When interstitial N in diamond cubic Si [Fd-3m] (charge +1) is calculated with r²SCAN, the d(N–Si) to the closest Si atom is 1.69 Å and the interatomic distance r(N–Si) to the 2nd through 3rd closest Si atoms is 1.79 Å.